{"compound": "low-density amorphous InGaZnO₄ (5.53 g/cm³)", "system": "In atom (bonded to 6 O; 3.01 Å from the defect) at an O vacancy holding two H (charge +2; as one H on metal and a hydroxyl; the missing O was bonded to 2 In and 2 Zn; nearest metals In at 1.9 Å, In at 2.1 Å, Zn at 2.4 Å, Zn at 3.1 Å and Ga at 3.6 Å)", "method": "HSE06 on r2SCAN geometries", "remark": "such values missed their lab check, which had only other elements; a learned potential made the glass", "QCC C_Q for In-115 [MHz]": 249}
{"compound": "magnesium oxide", "system": "Pd substituting for Mg (Pd_Mg)", "method": "DD-RSH-CAM", "remark": "less sure for a partly filled d or f shell; the host's gap may be too wide", "(2+/1+) thermodynamic transition level above the valence band edge [eV]": 2.69, "(2+/1+) thermodynamic transition level below the conduction band edge [eV]": 5.84, "(1+/0) thermodynamic transition level above the valence band edge [eV]": 3.04, "(1+/0) thermodynamic transition level below the conduction band edge [eV]": 5.48, "(0/1-) thermodynamic transition level above the valence band edge [eV]": 5.67, "(0/1-) thermodynamic transition level below the conduction band edge [eV]": 2.86}
{"compound": "Co at the (20-21)[1-210] symmetric tilt grain boundary in hcp Ru", "system": "substituting for Ru, 4.18 solute atoms per nm²", "method": "r2SCAN", "smallest distance between an cobalt atom and any ruthenium atom [Å]": 2.32, "d_min(Co-Co) [Å]": 2.70, "net atomic charge of the Co solute from Bader analysis [e]": 0.17, "additional expansion perpendicular to the boundary plane vs. the clean boundary [Å]": -0.08}
{"compound": "polar Pca2_1 Hf₀.₅Zr₀.₅O₂(001) slab between the (110) faces of two molybdenum electrodes shorted together", "system": "8 cation planes thick, ordered alloy, bcc Mo strained to fit the film, abrupt single-domain model, polarization counted from cubic fluorite, with Nb in place of all the outermost cations and 1/2 O added for each outermost cation at its top interface, polarized away from the top interface", "method": "r2SCAN+rVV10", "remark": "not checked against measurements", "out-of-plane electric field E_film (negative if opposed to the polarization P) [MV/cm]": -3.5}
{"compound": "the reaction Ir(EtCp)(cod)* → Ir(cod)* + (EtCp)* on Ir(111)", "system": "cod: 1,5-cyclooctadiene", "method": "harmonic transition-state theory on RPBE//rev-vdW-DF2", "remark": "the saddle is mainly another motion than the bond's breaking", "log₁₀(k_−1/s⁻¹), reverse step, per site with θ = 1 for each reacting adsorbate, T = 300 °C": -12.9, "log10 of the reactive sticking coefficient at 300 °C": -18.6}
{"compound": "zinc blende GaN with Sc on 41.7% of the cation sites", "system": "stress-free, one quasi-random Ga28Sc20N48 cell", "method": "r2SCAN+rVV10", "average volume per cation [Å^3]": 25.07}
{"compound": "(benzene)(1,3-cyclohexadiene)ruthenium adsorbed on Si(100)-(2×1), with one OH and one H on each dimer, and every OH on the same side of the row", "system": "coverage 0.85 per nm², intact", "method": "r2SCAN+rVV10", "net atoms-in-molecules (Bader) charge on the adsorbate [e]": 0.06, "change in vacuum level on adsorption [eV]": -0.62}
{"compound": "EI fragmentation CF₃CN + e⁻ → [CN]⁺ + CF₃ + 2e⁻ (gas phase)", "system": "parent molecule: trifluoroacetonitrile", "method": "CCSD(T)//ωB97X-D3(BJ)", "thermochemical onset at 0 K [eV]": 18.81}